Relaxed structures from a DFT study of Fe on Ga's site at the Ga core of the 30° Shockley partial in GaSb (F-43m)

They can include metastable forms and reference structures, such as a clean host or a free molecule. Learned potentials proposed many of the starting structures, and made any amorphous part.

The defect in the dipole's cell (FeGa287Sb288, charge +1, net moment 4 μB), relaxed in r2SCAN:
576
Lattice="23.1983 -21.2788 1.0439 21.9976 21.2788 -0.9209 0 0 17.3492" pbc="T T T"
Sb 13.514 10.181 -0.385
Ga 31.073 11.063 -0.316
Sb 18.602 6.638 -0.196
Sb 26.126 6.622 -0.165
Ga 21.113 7.511 -0.163
Ga 28.622 7.501 -0.224
Sb 21.083 10.168 -0.178
Sb 28.59 10.154 -0.23
Ga 23.589 11.046 -0.175
Ga 16.04 11.053 -0.248
Sb 16.067 13.718 -0.218
Ga 26.09 14.587 -0.169
Sb 23.706 3.085 -0.075
Ga 18.67 3.984 -0.123
Ga 26.201 3.969 -0.104
Sb 23.59 13.704 -0.137
Ga 18.59 14.595 -0.146
Sb 26.118 17.244 -0.088
Sb 18.656 17.255 -0.056
Ga 21.178 18.154 -0.031
Sb 21.339 -0.45 0.077
Ga 23.829 0.432 0.057
Ga 16.46 0.45 0.062
Sb 14.017 -0.482 0.153
Ga 14.036 -3.145 0.307
Ga 29.078 -3.075 0.28
Sb 31.692 -7.501 0.441
Sb 34.223 -3.874 0.447
Ga 11.609 -6.828 0.501
Ga 34.208 -6.562 0.544
Sb 11.626 -4.214 0.509
Sb 9.077 -7.583 0.637
Ga 6.606 -3.131 0.769
Ga 36.769 -3.041 0.93
Sb 6.648 -0.452 0.932
Ga 4.212 0.482 1.045
Sb 44.592 -0.457 1.181
Ga 42.115 0.446 1.247
Sb 4.564 3.123 1.306
Sb 36.917 -0.394 1.399
Ga 7.12 3.991 1.375
Sb 7.178 6.652 1.482
Ga 37.308 4.052 1.617
Sb 37.351 6.691 1.657
Ga 9.715 7.501 1.696
Sb 12.358 3.045 1.834
Sb 34.822 3.206 1.817
Ga 32.361 7.558 1.792
Sb 32.34 10.198 1.822
Ga 12.254 11.097 1.757
Sb 14.808 6.636 1.865
Sb 29.888 6.626 1.93
Sb 17.308 10.176 1.935
Ga 27.338 11.035 1.947
Sb 10.365 -0.675 2.005
Ga 14.864 3.977 1.952
Ga 29.952 3.966 1.99
Sb 22.371 6.625 2.015
Ga 17.326 7.517 1.958
Ga 24.872 7.503 2.004
Sb 24.839 10.158 1.991
Ga 19.823 11.053 1.988
Sb 19.838 13.712 2.026
Sb 27.329 13.687 1.981
Ga 22.348 14.596 2.042
Sb 32.475 -0.468 2.111
Sb 19.939 3.092 2.07
Sb 27.463 3.084 2.068
Ga 22.441 3.971 2.08
Sb 22.4 17.254 2.132
Ga 24.906 18.152 2.108
Sb 25.125 -0.455 2.218
Ga 20.096 0.443 2.247
Ga 27.617 0.428 2.175
Ga 22.763 -17.265 2.347
Sb 17.608 -0.449 2.292
Ga 12.733 0.438 2.265
Sb 20.261 -18.166 2.381
Sb 22.833 -14.609 2.432
Ga 25.343 -13.723 2.443
Ga 22.832 -6.64 2.445
Sb 22.771 -3.986 2.375
Ga 17.753 -3.103 2.4
Ga 25.274 -3.106 2.381
Ga 17.846 -13.709 2.495
Sb 17.852 -11.059 2.523
Sb 25.369 -11.064 2.477
Ga 20.351 -10.176 2.476
Ga 27.884 -10.186 2.524
Sb 20.329 -7.522 2.46
Sb 27.878 -7.525 2.5
Ga 15.313 -6.663 2.538
Sb 15.272 -4.008 2.484
Sb 30.36 -3.98 2.487
Ga 30.394 -6.641 2.584
Ga 10.335 -3.264 2.615
Ga 32.876 -3.062 2.566
Sb 32.94 -11.097 2.69
Ga 12.848 -10.224 2.66
Sb 12.833 -7.581 2.693
Sb 35.475 -7.502 2.746
Ga 34.779 0.69 2.657
Ga 7.823 -6.715 2.823
Sb 7.839 -4.072 2.884
Ga 38.008 -6.655 2.984
Ga 8.109 0.454 2.993
Sb 38.064 -3.993 3.072
Ga 40.61 -3.127 3.164
Sb 3.048 -0.458 3.218
Ga 0.575 0.457 3.284
Sb 40.877 -0.47 3.397
Ga 38.406 0.396 3.497
Sb 8.43 3.069 3.53
Sb 38.534 3.086 3.729
Ga 36.11 7.557 3.846
Ga 10.996 3.885 3.926
Sb 10.992 6.576 3.897
Ga 33.622 4.165 3.976
Sb 33.588 6.773 3.975
Ga 13.512 7.501 4.008
Sb 13.514 10.18 3.955
Ga 31.092 11.051 4.017
Sb 31.207 3.08 4.15
Sb 18.595 6.631 4.143
Ga 28.634 7.509 4.106
Sb 28.598 10.163 4.103
Ga 16.037 11.06 4.092
Sb 16.058 13.727 4.124
Sb 16.148 3.091 4.165
Ga 18.663 3.974 4.219
Ga 26.203 3.97 4.231
Sb 26.138 6.625 4.168
Ga 21.106 7.509 4.175
Sb 21.083 10.166 4.158
Ga 23.59 11.049 4.162
Sb 23.601 13.708 4.198
Ga 18.581 14.597 4.198
Ga 26.105 14.593 4.167
Sb 26.155 17.254 4.245
Ga 31.28 0.397 4.319
Sb 23.712 3.088 4.259
Sb 18.638 17.256 4.295
Ga 21.156 18.153 4.314
Sb 28.804 -0.458 4.4
Sb 21.391 -0.45 4.402
Ga 16.292 0.446 4.432
Ga 23.877 0.437 4.381
Sb 23.996 -18.159 4.511
Ga 26.518 -17.259 4.525
Ga 21.51 -3.102 4.535
Sb 13.79 -0.476 4.547
Ga 19.018 -17.271 4.566
Sb 19.082 -14.614 4.645
Sb 26.594 -14.603 4.617
Ga 21.582 -13.723 4.609
Sb 21.599 -11.065 4.643
Ga 24.105 -10.182 4.642
Sb 24.088 -7.526 4.624
Ga 19.076 -6.644 4.63
Sb 19.018 -3.991 4.566
Sb 26.544 -3.995 4.574
Ga 14.009 -3.126 4.648
Ga 29.052 -3.103 4.616
Ga 29.118 -13.723 4.683
Sb 29.155 -11.059 4.708
Ga 16.604 -10.182 4.702
Sb 16.583 -7.533 4.692
Ga 26.599 -6.65 4.653
Sb 14.118 -11.088 4.795
Ga 31.681 -10.179 4.832
Sb 31.697 -7.503 4.777
Ga 11.546 -6.654 4.847
Sb 34.254 -3.893 4.789
Ga 34.22 -6.576 4.88
Sb 11.521 -3.983 4.861
Sb 9.071 -7.578 4.974
Ga 6.667 -3.143 5.1
Ga 36.819 -3.084 5.248
Sb 6.914 -0.476 5.209
Ga 34.879 0.694 5.182
Ga 4.415 0.454 5.336
Sb 44.505 -0.457 5.55
Ga 42.026 0.45 5.63
Sb 4.592 3.112 5.632
Sb 37.173 -0.463 5.683
Ga 7.135 3.982 5.694
Sb 7.189 6.647 5.806
Ga 37.341 4.059 5.913
Sb 37.363 6.696 5.992
Ga 9.721 7.5 6.026
Sb 34.871 3.198 6.067
Ga 12.254 11.096 6.097
Sb 12.319 3.027 6.191
Sb 14.795 6.621 6.209
Ga 32.353 7.573 6.177
Sb 32.339 10.209 6.182
Ga 14.844 3.954 6.298
Ga 29.939 3.978 6.299
Sb 22.374 6.626 6.349
Sb 29.881 6.635 6.271
Ga 17.317 7.507 6.296
Ga 24.875 7.502 6.336
Sb 17.305 10.169 6.269
Sb 24.839 10.156 6.326
Ga 19.822 11.046 6.324
Ga 27.338 11.029 6.284
Sb 27.324 13.681 6.323
Sb 32.741 -0.387 6.425
Sb 19.946 3.093 6.406
Sb 27.455 3.087 6.407
Ga 22.446 3.972 6.417
Sb 19.842 13.706 6.359
Ga 22.352 14.595 6.374
Ga 24.916 18.157 6.431
Ga 20.123 0.443 6.545
Sb 22.409 17.253 6.458
Sb 17.643 -0.454 6.564
Sb 25.094 -0.457 6.584
Ga 27.572 0.434 6.56
Sb 20.244 -18.164 6.724
Ga 22.752 -17.263 6.689
Sb 22.767 -3.988 6.719
Ga 17.756 -3.107 6.723
Ga 25.268 -3.109 6.722
Sb 22.826 -14.607 6.772
Ga 17.854 -13.705 6.828
Ga 25.337 -13.715 6.783
Sb 25.369 -11.057 6.815
Ga 20.352 -10.175 6.817
Sb 20.326 -7.522 6.804
Sb 27.887 -7.516 6.836
Ga 22.828 -6.642 6.787
Sb 15.275 -4.011 6.804
Sb 30.376 -3.959 6.817
Ga 12.568 0.422 6.766
Sb 17.855 -11.055 6.863
Ga 27.886 -10.177 6.864
Ga 15.32 -6.665 6.863
Ga 30.406 -6.624 6.916
Ga 32.892 -3.022 6.865
Sb 32.942 -11.098 7.027
Ga 12.849 -10.225 6.962
Sb 12.838 -7.584 6.958
Sb 35.472 -7.504 7.091
Ga 10.306 -3.259 7.139
Ga 7.818 -6.726 7.167
Ga 38.001 -6.651 7.335
Sb 7.816 -4.086 7.257
Sb 38.047 -3.987 7.441
Ga 40.588 -3.115 7.516
Sb 3.104 -0.451 7.478
Ga 7.937 0.48 7.498
Ga 0.627 0.458 7.561
Sb 10.289 -0.667 7.752
Sb 40.765 -0.451 7.793
Ga 38.278 0.484 7.934
Sb 8.391 3.092 7.887
Sb 38.508 3.143 8.082
Sb 10.982 6.583 8.239
Ga 36.109 7.565 8.18
Ga 10.974 3.897 8.276
Ga 33.642 4.009 8.291
Sb 33.625 6.666 8.301
Ga 13.506 7.503 8.348
Sb 13.514 10.181 8.293
Ga 28.623 7.502 8.447
Sb 28.591 10.154 8.443
Ga 16.04 11.053 8.427
Ga 31.074 11.064 8.358
Sb 16.168 3.088 8.501
Sb 31.176 3.119 8.481
Sb 18.602 6.638 8.479
Sb 26.128 6.623 8.509
Ga 21.113 7.512 8.511
Sb 21.083 10.168 8.496
Ga 23.59 11.046 8.5
Sb 16.068 13.718 8.457
Sb 23.59 13.704 8.538
Ga 18.59 14.595 8.529
Ga 26.091 14.586 8.505
Ga 31.4 0.477 8.565
Sb 23.708 3.085 8.599
Ga 18.671 3.984 8.552
Ga 26.201 3.97 8.571
Sb 26.118 17.243 8.586
Sb 18.658 17.254 8.619
Ga 21.179 18.154 8.644
Sb 28.91 -0.447 8.699
Ga 23.831 0.432 8.735
Ga 16.461 0.451 8.738
Sb 24.008 -18.159 8.838
Ga 26.528 -17.261 8.85
Sb 14.018 -0.481 8.828
Sb 21.34 -0.45 8.754
Ga 19.015 -17.266 8.913
Sb 26.599 -14.605 8.944
Ga 21.58 -13.721 8.95
Sb 19.003 -3.987 8.906
Sb 26.555 -3.984 8.909
Ga 21.498 -3.102 8.874
Ga 29.067 -3.096 8.949
Sb 19.079 -14.609 8.986
Ga 29.125 -13.733 9.013
Sb 21.603 -11.064 8.981
Sb 29.157 -11.066 9.042
Ga 16.593 -10.185 9.041
Ga 24.109 -10.179 8.981
Sb 16.567 -7.532 9.033
Sb 24.097 -7.522 8.961
Ga 19.062 -6.642 8.97
Ga 26.608 -6.642 8.988
Ga 14.036 -3.144 8.982
Sb 14.096 -11.065 9.132
Sb 31.691 -7.502 9.116
Sb 34.227 -3.879 9.12
Ga 31.68 -10.18 9.167
Ga 11.609 -6.828 9.175
Ga 34.209 -6.565 9.218
Sb 11.627 -4.214 9.183
Sb 9.078 -7.582 9.312
Ga 6.606 -3.131 9.444
Ga 36.774 -3.04 9.604
Sb 6.648 -0.452 9.607
Ga 4.211 0.482 9.72
Sb 44.595 -0.457 9.854
Ga 42.119 0.448 9.919
Sb 4.564 3.123 9.98
Sb 36.94 -0.394 10.072
Ga 7.12 3.991 10.05
Sb 7.178 6.653 10.156
Ga 37.317 4.057 10.293
Sb 37.356 6.696 10.332
Ga 9.714 7.503 10.371
Ga 12.253 11.1 10.434
Sb 12.358 3.046 10.509
Sb 34.831 3.225 10.494
Sb 14.809 6.636 10.541
Ga 32.362 7.564 10.47
Sb 32.341 10.203 10.498
Ga 14.864 3.977 10.627
Sb 29.887 6.636 10.607
Ga 17.327 7.517 10.632
Sb 17.309 10.177 10.61
Ga 27.339 11.035 10.62
Sb 10.365 -0.674 10.679
Sb 19.941 3.092 10.745
Sb 27.465 3.088 10.743
Ga 29.948 3.981 10.676
Sb 22.371 6.626 10.689
Ga 24.873 7.504 10.678
Sb 24.84 10.158 10.665
Ga 19.824 11.053 10.662
Sb 19.838 13.712 10.701
Sb 27.33 13.688 10.655
Ga 22.348 14.596 10.717
Sb 32.522 -0.434 10.811
Ga 22.443 3.971 10.755
Sb 22.4 17.254 10.807
Ga 24.906 18.151 10.783
Sb 25.136 -0.452 10.895
Ga 12.733 0.438 10.94
Ga 20.099 0.444 10.924
Ga 27.63 0.435 10.857
Ga 22.764 -17.264 11.022
Sb 17.611 -0.448 10.968
Sb 20.261 -18.166 11.055
Sb 22.833 -14.609 11.107
Ga 25.344 -13.723 11.118
Sb 20.331 -7.521 11.135
Ga 22.832 -6.639 11.12
Sb 22.772 -3.984 11.051
Ga 17.755 -3.102 11.074
Ga 25.276 -3.105 11.057
Ga 17.849 -13.706 11.17
Sb 17.854 -11.056 11.197
Sb 25.369 -11.064 11.152
Ga 20.353 -10.174 11.151
Ga 27.884 -10.184 11.199
Sb 27.878 -7.524 11.174
Ga 15.314 -6.661 11.213
Sb 15.273 -4.006 11.159
Sb 30.353 -3.977 11.162
Ga 32.862 -3.051 11.216
Ga 12.85 -10.221 11.335
Ga 30.393 -6.636 11.257
Ga 10.335 -3.264 11.289
Ga 34.817 0.709 11.312
Sb 32.939 -11.095 11.366
Sb 12.835 -7.579 11.368
Sb 35.474 -7.497 11.423
Ga 7.824 -6.715 11.498
Sb 7.839 -4.071 11.559
Ga 38.008 -6.654 11.658
Sb 38.064 -3.993 11.747
Ga 8.108 0.454 11.667
Ga 40.612 -3.127 11.839
Sb 3.048 -0.458 11.893
Ga 0.574 0.456 11.96
Sb 40.89 -0.472 12.073
Ga 38.422 0.394 12.174
Sb 8.43 3.069 12.205
Sb 38.539 3.085 12.405
Ga 36.113 7.56 12.52
Ga 10.996 3.885 12.601
Sb 10.992 6.576 12.572
Sb 13.514 10.182 12.63
Ga 33.627 4.169 12.659
Sb 33.591 6.777 12.651
Ga 13.512 7.502 12.683
Ga 31.092 11.053 12.692
Sb 16.149 3.091 12.839
Sb 31.206 3.098 12.833
Sb 18.595 6.631 12.818
Sb 26.139 6.626 12.843
Ga 28.632 7.517 12.781
Sb 21.084 10.166 12.833
Sb 28.596 10.168 12.779
Ga 23.591 11.048 12.837
Ga 16.037 11.061 12.766
Sb 16.057 13.728 12.799
Ga 26.105 14.593 12.841
Sb 23.714 3.088 12.934
Ga 18.663 3.974 12.893
Ga 26.206 3.971 12.906
Ga 21.107 7.509 12.85
Sb 23.601 13.707 12.873
Ga 18.581 14.597 12.873
Sb 26.155 17.254 12.92
Ga 31.292 0.418 12.998
Sb 18.637 17.256 12.97
Ga 21.156 18.152 12.989
Sb 21.399 -0.448 13.079
Sb 28.819 -0.449 13.084
Ga 16.291 0.446 13.106
Ga 23.888 0.438 13.058
Sb 23.997 -18.159 13.186
Ga 19.02 -17.271 13.242
Ga 26.518 -17.259 13.2
Sb 19.02 -3.989 13.241
Sb 26.548 -3.99 13.249
Ga 21.513 -3.101 13.21
Sb 13.79 -0.476 13.221
Sb 19.084 -14.613 13.32
Sb 26.595 -14.602 13.291
Ga 21.584 -13.722 13.284
Sb 21.601 -11.064 13.317
Ga 24.107 -10.18 13.317
Sb 24.091 -7.523 13.299
Ga 19.078 -6.643 13.305
Ga 26.602 -6.646 13.327
Ga 14.009 -3.126 13.322
Ga 29.056 -3.094 13.295
Ga 29.118 -13.721 13.358
Sb 29.156 -11.056 13.382
Ga 16.606 -10.18 13.377
Sb 16.584 -7.531 13.367
Sb 14.12 -11.085 13.47
Ga 31.681 -10.175 13.507
Sb 31.698 -7.496 13.452
Ga 11.546 -6.653 13.521
Sb 11.522 -3.982 13.536
Sb 34.245 -3.868 13.455
Sb 9.071 -7.577 13.649
Ga 34.216 -6.558 13.554
Ga 6.667 -3.144 13.775
Ga 34.902 0.688 13.819
Ga 36.817 -3.08 13.921
Sb 6.914 -0.477 13.884
Ga 4.414 0.454 14.011
Sb 44.507 -0.458 14.227
Ga 42.028 0.45 14.31
Sb 4.593 3.112 14.307
Sb 37.185 -0.463 14.36
Ga 7.135 3.983 14.369
Sb 7.19 6.647 14.481
Ga 37.343 4.058 14.587
Sb 34.874 3.186 14.743
Sb 37.364 6.695 14.666
Ga 9.721 7.501 14.701
Ga 12.253 11.101 14.77
Sb 12.319 3.027 14.865
Sb 14.796 6.62 14.883
Sb 29.879 6.645 14.947
Ga 32.355 7.574 14.854
Sb 17.305 10.169 14.943
Sb 32.339 10.211 14.857
Ga 14.844 3.953 14.972
Ga 29.941 3.993 14.983
Sb 22.374 6.626 15.024
Ga 17.317 7.507 14.97
Ga 24.875 7.502 15.011
Sb 24.838 10.156 15.001
Ga 19.822 11.046 14.998
Ga 27.337 11.03 14.961
Sb 19.842 13.706 15.033
Sb 27.324 13.682 15
Ga 22.352 14.594 15.049
Sb 32.769 -0.331 15.118
Sb 19.946 3.093 15.08
Sb 27.458 3.088 15.084
Ga 22.446 3.971 15.091
Sb 22.409 17.253 15.133
Ga 24.916 18.157 15.106
Sb 17.642 -0.454 15.238
Ga 20.123 0.443 15.218
Sb 25.109 -0.452 15.264
Ga 27.597 0.434 15.255
Sb 20.245 -18.164 15.4
Ga 22.753 -17.263 15.365
Sb 22.828 -14.606 15.447
Sb 22.77 -3.984 15.394
Ga 17.756 -3.107 15.398
Ga 25.274 -3.104 15.398
Ga 12.567 0.422 15.441
Ga 17.856 -13.705 15.502
Ga 25.338 -13.713 15.458
Sb 17.856 -11.055 15.538
Sb 25.372 -11.054 15.489
Ga 20.354 -10.174 15.492
Ga 27.889 -10.173 15.54
Sb 20.329 -7.52 15.479
Sb 27.891 -7.509 15.51
Ga 15.32 -6.665 15.537
Ga 22.831 -6.64 15.462
Sb 15.275 -4.011 15.479
Sb 30.383 -3.943 15.495
Ga 32.894 -2.987 15.543
Ga 12.85 -10.225 15.636
Sb 12.838 -7.584 15.633
Ga 30.41 -6.613 15.593
Sb 32.942 -11.097 15.7
Sb 35.47 -7.497 15.762
Ga 7.817 -6.726 15.842
Ga 10.305 -3.259 15.814
Sb 7.816 -4.086 15.932
Ga 38 -6.65 16.01
Sb 38.043 -3.986 16.115
Ga 40.585 -3.115 16.191
Sb 3.104 -0.451 16.154
Ga 0.627 0.457 16.238
Ga 7.937 0.48 16.173
Sb 10.288 -0.667 16.427
Sb 40.761 -0.451 16.471
Ga 38.272 0.483 16.616
Sb 8.391 3.092 16.562
Sb 38.507 3.142 16.758
Ga 10.975 3.897 16.95
Sb 10.982 6.583 16.913
Ga 36.106 7.557 16.853
Ga 33.624 3.986 16.96
Sb 33.619 6.652 16.973
Ga 13.506 7.503 17.021
Sb 31.159 3.058 17.144
Fe 31.453 0.454 17.243
Sb 16.167 3.088 17.175
Sb 28.972 -0.41 17.396
Sb 24.009 -18.16 17.513
Ga 26.529 -17.262 17.525
Ga 21.497 -3.102 17.548
Ga 19.014 -17.266 17.589
Sb 26.6 -14.605 17.619
Ga 21.582 -13.72 17.624
Sb 24.102 -7.516 17.635
Ga 19.061 -6.644 17.645
Sb 19.002 -3.988 17.58
Sb 26.564 -3.973 17.584
Sb 19.079 -14.608 17.661
Ga 29.126 -13.733 17.688
Sb 21.606 -11.062 17.655
Sb 29.158 -11.065 17.717
Ga 16.592 -10.188 17.715
Ga 24.113 -10.176 17.656
Sb 16.565 -7.535 17.708
Ga 26.615 -6.634 17.663
Sb 14.093 -11.071 17.807
Ga 31.681 -10.18 17.842
